compound; symmetry; functional; atomic volume [A^3/atom]
GeWO5; Pmma; PET-OMat-S (machine-learned potential); 13